DFT results

With transition-state theory on r2SCAN+rVV10, we obtain for the reaction [C5H13O2Si]* + Ru(tmm)(CO)3 → [C5H13O2Si]Ru(tmm)(CO)2* + CO (Ru(tmm)(CO)3 = tricarbonyl(trimethylenemethane)ruthenium) at a full inhibitor layer of trimethoxy(propyl)silane (bound by Si(nPr)(OMe)3 + H* → SiC5H13O2* + CH4O; 2.8 per nm²) on OH-terminated amorphous SiO₂ (4.1 OH nm⁻²) (1.45 nm² supercell, gas pressure 10 Pa) (remark: not checked against measurements; an unconfirmed saddle; one patch of a glass that a learned potential made; the separated products may be too high; the slab has a lower form; with estimated vibrations) a log10 of the net rate per site in s⁻¹, ignoring competing reactions (150 °C) of -17.3, a log10 of the net rate per site in s⁻¹, ignoring competing reactions (250 °C) of -14.3 and a log10 of the net rate per site in s⁻¹, ignoring competing reactions (350 °C) of -12.3.
With transition-state theory on r2SCAN+rVV10, we obtain for the reaction N-H* + Hf(NMe2)4 → N-Hf(NMe2)3* + HNMe2 (Hf(NMe2)4 = tetrakis(dimethylamido)hafnium) at a full inhibitor layer of trichloro(propyl)silane (bound by Si(nPr)Cl3 + H* → SiC3H7Cl2* + HCl; 2.6 per nm²) on amorphous Si₃N₄ with 4.3 NH₂ and 4.3 NH per 100 Å² of surface (1.16 nm² supercell, gas pressure 10 Pa) (remark: not checked against measurements; an unconfirmed saddle; its edge-sharing tetrahedra may be unusually reactive; one patch of a glass that a learned potential made; the separated products may be too high; the slab has a lower form; with estimated vibrations) a log10 of the net rate per site in s⁻¹, ignoring competing reactions (150 °C) of -27.2, a log10 of the net rate per site in s⁻¹, ignoring competing reactions (250 °C) of -23.3 and a log10 of the net rate per site in s⁻¹, ignoring competing reactions (350 °C) of -20.6.
With transition-state theory on r2SCAN+rVV10, we obtain for the reaction Hf(NMe2)4 → Hf(NMe2)3* + NMe2* (Hf(NMe2)4 = tetrakis(dimethylamido)hafnium) at a full inhibitor layer of pyrrole (bound by pyrrole → C4H4N* + ½ H2; 4.0 per nm²), less one molecule per cell, on bare Cu(111) (1.48 nm² cell, gas at 10 Pa) (remark: not checked against measurements; from a constrained structure, not a true saddle; the inhibitors move aside, over an unknown barrier; the product can fall back, so it assumes a further step that takes 1 s; with estimated vibrations) a log10 of the net rate per site in s⁻¹, ignoring competing reactions (150 °C) of -2.8, a log10 of the net rate per site in s⁻¹, ignoring competing reactions (250 °C) of -5.8 and a log10 of the net rate per site in s⁻¹, ignoring competing reactions (350 °C) of -7.8.
Calculations on the reaction [C5H7O2]* + Mo(MeCp)(CO)2(NO) → [C5H7O2]Mo(MeCp)(CO)(NO)* + CO (Mo(MeCp)(CO)2(NO) = dicarbonyl(methylcyclopentadienyl)(nitrosyl)molybdenum) at a full inhibitor layer of acetylacetone (enol) (bound by Hacac + OH* → C5H7O2* + H2O; 3.6 per nm²), less one molecule per cell, on OH-terminated amorphous Al₂O₃ (7.2 OH nm⁻²) (1.11 nm² supercell, gas pressure 10 Pa) with transition-state theory on r2SCAN+rVV10 (remark: not checked against measurements; an unconfirmed saddle; one patch of a glass that a learned potential made; the slab has a lower form; with estimated vibrations) yield a log10 of the net rate per site in s⁻¹, ignoring competing reactions (150 °C) of -25.4, a log10 of the net rate per site in s⁻¹, ignoring competing reactions (250 °C) of -21.1 and a log10 of the net rate per site in s⁻¹, ignoring competing reactions (350 °C) of -18.1.
With transition-state theory on r2SCAN+rVV10, we obtain for the reaction SiMe3(OMe) → SiMe3* + OMe* (SiMe3(OMe) = methoxytrimethylsilane) on clean tungsten (110) surface (1.13 nm² supercell, gas pressure 10 Pa) (remark: this method missed its lab check on sticking probabilities; the product can fall back, so it assumes a further step that takes 1 s; with estimated vibrations) a log10 of the net rate per site in s⁻¹, ignoring competing reactions (150 °C) of 4.3, a log10 of the net rate per site in s⁻¹, ignoring competing reactions (250 °C) of 3.5, a log10 of the net rate per site in s⁻¹, ignoring competing reactions (350 °C) of 2.4 and a log10 of the net rate per site in s⁻¹, ignoring competing reactions (450 °C) of 0.6.
Calculations on the reaction Hf(NMe2)4 → C8H23HfN4* + H* (by C-H scission; Hf(NMe2)4 = tetrakis(dimethylamido)hafnium) at a full inhibitor layer of 1-hexyne (bound by BuCCH → C6H9* + ½ H2; 6.3 per nm²), less one molecule per cell, on clean ruthenium (0001) surface (1.57 nm² supercell, gas pressure 10 Pa) with transition-state theory on rev-vdW-DF2//r2SCAN+rVV10 (remark: not checked against measurements; from a constrained structure, not a true saddle; the final products' energy is unknown; with estimated vibrations) yield a log10 of the net rate per site in s⁻¹, ignoring competing reactions (150 °C) of -50.8, a log10 of the net rate per site in s⁻¹, ignoring competing reactions (250 °C) of -42.4 and a log10 of the net rate per site in s⁻¹, ignoring competing reactions (350 °C) of -36.6.
Calculations on the reaction [C2H6N]* + MoCl5 → Cl* + [C2H6N]MoCl4* at a full inhibitor layer of (dimethylamino)trimethylsilane (bound by SiMe3(NMe2) → SiC3H9* + C2H6N*; 0.8 per nm²) on bare amorphous HfO2 (1.19 nm² cell, gas at 10 Pa) with transition-state theory on optB88-vdW//r2SCAN+rVV10 (remark: not checked against measurements; from a constrained structure, not a true saddle; one patch of a glass that a learned potential made; the true top may be higher; with estimated vibrations) yield a log10 of the net rate per site in s⁻¹, ignoring competing reactions (250 °C) of -4.9, a log10 of the net rate per site in s⁻¹, ignoring competing reactions (400 °C) of -0.8 and a log10 of the net rate per site in s⁻¹, ignoring competing reactions (550 °C) of 1.0.
With transition-state theory on optB88-vdW//r2SCAN+rVV10, we obtain for the reaction Ru(tmm)(CO)3 → Ru(tmm)(CO)2* + CO (Ru(tmm)(CO)3 = tricarbonyl(trimethylenemethane)ruthenium) at a full inhibitor layer of aniline (bound by aniline + OH* → C6H6N* + H2O; 4.2 per nm²) on Cu2O(100) with 5.6 bridging OH per nm² (a model of copper's native oxide) (1.43 nm² cell, gas at 10 Pa) (remark: not checked against measurements; from a constrained structure, not a true saddle; the final products' energy is unknown; with estimated vibrations) a log10 of the net rate per site in s⁻¹, ignoring competing reactions (150 °C) of -44.7, a log10 of the net rate per site in s⁻¹, ignoring competing reactions (250 °C) of -36.4 and a log10 of the net rate per site in s⁻¹, ignoring competing reactions (350 °C) of -30.7.
Calculations on the reaction [C4H9O3P]H* + MoOCl4 → [C4H9O3P]MoOCl3* + HCl at a full inhibitor layer of butylphosphonic acid (bound by BuPO3H2 → PC4H10O3* + ½ H2; 5.9 per nm²), less one molecule per cell, on clean molybdenum (110) surface (1.54 nm² supercell, gas pressure 10 Pa) with transition-state theory on optB88-vdW//r2SCAN+rVV10 (remark: not checked against measurements; each molecule is taken to wait as the bound ion; from a constrained structure, not a true saddle; its electronic state is in doubt; the adsorbed precursor is ionized, so this holds only at about one per cell; the final products' energy is unknown; the reference layer relaxed to a lower form; with estimated vibrations) yield a log10 of the net rate per site in s⁻¹, ignoring competing reactions (250 °C) of -20.8, a log10 of the net rate per site in s⁻¹, ignoring competing reactions (400 °C) of -13.5 and a log10 of the net rate per site in s⁻¹, ignoring competing reactions (550 °C) of -8.8.